Calculated properties

Formula	Space group	System	Functional	Remark	Result
N on O's site in amorphous InGaZnO4 of low density (4.75 g/cm³)	-	at an O site originally bonded to Ga at 1.84 Å, In at 2.04 Å, In at 2.11 Å	hybrid DFT (HSE06)	a learned potential made the glass; not checked against measurements, and a related check on crystals missed; the RPA puts such levels lower in energy; one site in one model	trap depth Ec − Et (-1/+1) 1.14 eV
gas-phase dissociative ionization e⁻ + AsCl2(OEt) → AsCl2 + OEt⁺ (rearranged) + 2 e⁻	-	-	PBE0-D3(BJ)//ωB97X-D3(BJ)	not checked against measurements	thermochemical threshold Eth(0 K) 9.40 eV
Cd₂Hg	I4/mmm	r2SCAN-relaxed structure	r2SCAN+SOC	-	a-axis ρ₀λ figure of merit in the constant-mean-free-path approximation 11.7 ×10⁻¹⁶ Ω m²; ρ₀λ product along c (constant mean free path approximation) 11.9 ×10⁻¹⁶ Ω m²; resistivity × mean free path (constant MFP, based on direction-averaged conductivity) 11.8 ×10⁻¹⁶ Ω m²
c-elemental silicon	-	substitutional fluorine dopant, neutral charge state, 1 unpaired electron, off-site F, resembling a vacancy–interstitial pair	hybrid DFT (HSE06)	rough, as its spin state depends on the k-points; rough, as an atom is too loosely held to be harmonic	F–Si bond-stretching force constant (closest Si atom among the neighbours of F and of its original site) 21.9 eV/Å²; F–Si stretching force constant for the 2nd to 3rd nearest Si atoms among the neighbors of F and of its initial site 0.2 eV/Å²; k_stretch(F–Si) for the 4th closest Si to F among those adjacent to it or to its initial site 0.7 eV/Å²; F–Si bond-stretching force constant (5th to 6th closest Si atoms among the neighbours of F and of its original site) 1.1 eV/Å²
one Ir atom on free-standing pristine monolayer h-BN	-	-	rev-vdW-DF2 on r2SCAN+rVV10 geometries	not checked against measurements; assumes that the spin changes freely	ΔE‡ for passage through the sheet, relative to the landing site 5.20 eV
β-gallium sesquioxide	C2/m	fluorine atom occupying an oxygen lattice site neighboring an aluminum atom occupying a gallium lattice site, charge +1, on the Ga site with 6 O at 1.94 to 2.07 Å and the O site with 3 Ga at 1.84 to 1.94 Å, atom: Ga with 3 O at 1.80 to 1.82 Å and 1 F at 1.95 Å, 2.0 Å from the defect	HSE06 ΔSCF on r2SCAN geometries	such values missed their lab check, which had only other elements	Ga 2p BE shift referenced to the same crystallographic site in the pristine host 1.07 eV; Ga 2p binding energy minus its site-averaged value in the defect-free lattice 1.11 eV
Co(CH₂CHCH₂)(CO)(ads) → Co(CH₂CHCH₂)(ads) + CO(ads) on CoSi₂(111) with Si termination	-	-	RPBE//rev-vdW-DF2	-	forward barrier Ea,fwd, referenced to the adsorbed reactant 0.33 eV
a-SiO₂ (4.1 OH/nm²) bearing O-MoO₂Br* from O-H* + MoO₂Br₂ → O-MoO₂Br* + HBr	-	reaction MoO2Br* + H2 → MoHOBr(OH)*, simulation cell cross-section 1.45 nm²	r2SCAN+rVV10	one patch of a glass that a learned potential made; the slab has a lower form	Bader partial charge on the reacting Mo atom in the transition-state structure 2.57 e; Bader partial charge on the reacting O atom in the transition-state structure -0.87 e
near-interface C dangling bond with three Si neighbours in SiO₂ on the polar 4H-SiC surfaces	-	0.8 Å into the 4H-SiC from interface 2, the C face, (000-1), of 4H-SiC against SiO2, total charge +1, reaction: C-H → bare C + H in a nearby bond	HSE06 + transition-state theory with a kT/h prefactor	one path at one site in one model; this method missed its lab check	log10(k_rev/s⁻¹) with zero-point energy correction at 125 °C 4.1; log10(k_rev/s⁻¹) with zero-point energy correction at 400 °C 7.9
second transition state in the aqueous cleavage of the Ti-O bond of Ti(OH)3-OSi(OH)3 (a cluster model of a silicate of Ti) by HF2⁻	-	3 further explicit waters, etchant at 1 mol/L, a path on which the metal first binds the new group; at this point: Ti-F forms	B3LYP-D4/C-PCM	-	Ti–O(leaving group) distance 1.858 Å; magnitude of the imaginary vibrational frequency 78 cm-1; Ti-F distance (forming bond) 2.721 Å; angle of the bond being formed to the leaving-group bond 78 °
O₂ as a molecular interstitial in an amorphous oxide with cation composition Ga:Zn = 1:5	-	adjacent to a void, where the 0 charge state is a spin-triplet O₂ molecule with one O coordinated to no cation and the other to Zn at 2.46 Å, Fermi energy at the conduction band edge, with respect to gaseous O₂	DD-PBE0	a learned potential made the glass; not checked against measurements, and a related check on crystals missed; without dispersion; one site in one model	defect formation energy, q = 0 0.72 eV
hydroxyl-covered α-Al₂O₃(0001) surface bearing 15.3 bridging OH groups nm⁻²	-	reaction O-H* + AlMe2Cl → O-AlMeCl* + CH4 (first ligand exchange), periodic surface cell, 1.37 nm²	r2SCAN+rVV10	this method missed its lab check on barriers	Ea from the adsorbed state 0.63 eV; energy of the transition state above the separated reactants -1.39 eV; reverse activation energy from the adsorbed products 1.46 eV
reaction Ir(acac)3* → Ir(CH3C(O)CC(CH3)O)(acac)2* + H* on Ir(111) precovered with 11.2 Al per nm²	-	1.61 nm² cell, acac: acetylacetonate	r2SCAN+rVV10//rev-vdW-DF2	the same calculation in rev-vdW-DF2 missed its lab check on clean surfaces' barriers; the surface itself rearranges; the layer rearranges into a higher form than its reference, and a lower one may exist; the search may have missed a lower arrangement of the layer	Ea,app (from the gas-phase reactant) -2.79 eV; ΔETS relative to the clean surface (gas-phase reference for both) -0.23 eV
CsCl-type NiAl(110) / 3.4 O atoms nm⁻² / CsCl-type NiAl(110)	-	sequence from the lowest layer up, close-packed atomic rows parallel to each other	r2SCAN + Landauer transport	this method missed its lab check on sharp joins of pure metals; an idealized interface	area-normalized resistance 0.906 fΩ m²; mean electron reflectance 48.2 %; conductance per area from the Landauer formula 0.5318 ×10¹⁵ S/m²
OH-passivated 4H-SiC(0001) (one ligand per surface Si) with 3.1 Si–OH sites per nm² converted to Si–F	-	reaction OH(surface) + 1/2 F2(g) → F(surface) + 1/2 O2(g) + 1/2 H2(g), 0.98 nm^2 surface supercell	HSE06//r2SCAN+rVV10	r2SCAN+rVV10 missed its lab check on metals; on the hexagonally stacked one of this polytype's two terraces; the starting surface has a lower form	average ΔE of reaction over the coverage range from zero to the present coverage -0.56 eV
ZB GaN containing 4.17% lanthanum (cation basis)	-	cell and ions relaxed to zero stress, single Ga₄₆La₂N₄₈ SQS cell	DFT (PBEsol)	not checked against measurements	a 4.540 Å
gaseous AlMe(nPr)	-	name: methyl(propyl)aluminium	binary-encounter-Bethe (BEB) theory on Hartree-Fock orbitals with an ωB97M-V threshold	not checked against measurements	8 eV total electron ionisation (EI) cross-section 0.368 Å²; 10 eV total electron ionisation (EI) cross-section 0.879 Å²; 12 eV total electron ionisation (EI) cross-section 1.52 Å²; 15 eV total electron ionisation (EI) cross-section 2.98 Å²; 20 eV total electron ionisation (EI) cross-section 6.41 Å²; 30 eV total electron ionisation (EI) cross-section 11.0 Å²
Ti₃AlC(001)/m-HfO₂(001)/Ti₃AlC(001) stack	-	Al atom (bonded to 8 Ti at 2.66 to 2.78 Å and 1 La at 3.31 Å; bonded to the added La; 0.4 Å into the electrode from the electrode's outer plane) at La on Hf's site (2.8 Å into the monoclinic HfO2(001) from the electrode's outer plane) in a stack	PBEsol ΔSCF on r2SCAN geometries	atoms' shifts narrowly missed their lab check; one small model of the interface; the stack's own moments are left out; the frozen core made Al's shifts 12% off in test molecules	EB(Al 2p) − mean EB(Al 2p, defect-free electrode interior) -0.59 eV; initial-state Al 2p CLS vs. the mean electrode-interior line without the defect -0.45 eV; screening term of ΔBE(Al 2p) vs. avg. BE inside the electrode without the defect -0.14 eV
trimethyl(pyrrolidino)silane adsorbed on bare β-Mo2N(001)	-	coverage 0.69 per nm², intact	r2SCAN+rVV10	the surface is metastable, as it has a lower form	net charge of the adsorbed species by Bader partitioning -0.08 e; adsorbate-induced work-function shift, Δφ -0.99 eV
dissociative (e,2e) reaction of gas-phase NbF₂Cl₂ leading to neutral NbFCl₂ and the F⁺ ion	-	-	B2GP-PLYP-D3(BJ)//ωB97X-D3(BJ)	not checked against measurements	thermochemical threshold Eth(0 K) 22.94 eV
In-Ga-O in the amorphous phase (In:Ga at. ratio 1:1)	-	O atom (bonded to 2 Ga; to 1 In and 2 Ga without the defect; 1.80 Å from the defect) at interstitial H (charge -1; as a hydroxyl; nearest metals Ga at 2.5 Å, In at 2.7 Å, Ga at 2.8 Å, In at 3.1 Å and Ga at 3.3 Å)	LAK on r2SCAN geometries	such values missed their lab check; a learned potential made the glass; it may ionize in a larger cell; metals trap two of the electrons, and in HSE06 such forms are almost never as stable as charge +1; includes a lasting rearrangement of the glass	¹⁷O quadrupolar coupling constant C_Q 4.20 MHz
Si–O scission in Si(OH)₂F-OH by H₃PO₄(aq)	-	3 additional explicit water molecules, 1 M etchant, associative mechanism	ωB97M-V/C-PCM//B3LYP-D4	this method missed its lab check	overall free-energy barrier ΔG‡ (25 °C, largest climb from the reactants or any earlier minimum) 38.8 kJ mol⁻¹; decadic logarithm of the Eyring–Polanyi rate per bond in s⁻¹ at 25 °C with etchant at 1 mol dm⁻³ 6.0
dissociation of gaseous PO₂(OH)⁻ into PO₂ and OH⁻	-	-	ωB97M-V//ωB97X-D3(BJ)	not checked against measurements	fragmentation energy at 0 K 4.14 eV
amorphous indium gallium zinc oxide with an atomic ratio of In:Ga:Zn = 1:2:1	-	O atom (bonded to 3 Ga; 3.97 Å from the defect) at interstitial H (charge -1; as H on metal; nearest metals Zn at 1.5 Å, Ga at 2.1 Å, In at 3.3 Å, Zn at 3.4 Å and Ga at 3.5 Å)	LAK on r2SCAN geometries	such values missed their lab check; a learned potential made the glass; usually not the lowest form at this charge; includes a lasting rearrangement of the glass	¹⁷O quadrupolar coupling constant C_Q 5.43 MHz